Simulation summary

We ran RPBE on r²SCAN+rVV10 geometries on a shorted capacitor of wurtzite Al0.67Sc0.33N (0001) between Al(111) electrodes (8 cation planes thick, ordered alloy with zigzag chains of the rarer cation, fcc Al strained to fit the film, abrupt single-domain model, polarized from bottom to top, with one N vacancy in the layer of cation plane 5 from the bottom, one per 55 Å², neutral cell) (remark: not checked against measurements; an electrode reconstructed) and found that its vacancy formation energy E_f (N₂ reference at 0 K, no correction) is 3.96 eV.
When Li-V co-doped wurtzite AlN with 8.33% Li and 8.33% V on the cation sites (stress-free, one quasi-random Al40Li4V4N48 cell, lowest unconstrained path found for polarization reversal in 48 formula units) is calculated with DFT (r2SCAN) (remark: not checked against measurements; a structure has almost no gap, so the k-mesh may be too coarse; a structure wasn't relaxed in its final electronic state; an electronic state is unsure), the activation barrier for ferroelectric switching is 63.4 meV per formula unit.
When Cl migration by the interstitial mechanism in CoSi (P213) is calculated with PBEsol + harmonic transition-state theory on rescaled r²SCAN geometries and vibrations (remark: not checked against measurements; the small cell strains the interstitial, raising its energy; the small cell strains the saddle, raising its energy; one saddle of the network is mostly a move of host atoms, with an assumed prefactor; an unconverged hop may be higher; a lower path may have been missed; most of the impurity would be trapped at vacancies, so a measured diffusivity would be lower), the log10 of the diffusion coefficient in m²/s at 100 °C is -16.3, the log10 of the diffusion coefficient in m²/s at 400 °C is -12.3, the log10 of the diffusion coefficient in m²/s at 800 °C is -10.5, the diffusion Ea (local Arrhenius slope, 400 °C) is 0.66 eV and the common logarithm of the diffusion frequency factor D₀ in m²/s at 400 °C is -7.4.
When the reaction ZrCl4 → ZrCl3* + Cl* (dissociative adsorption) on bare β-Si3N4(0001) (1.50 nm² cell) is calculated with r²SCAN+rVV10 (remark: other bonds change too), the change in the supercell dipole moment along the outward surface normal from the pre-reaction surface to the TS is -0.15 e Å.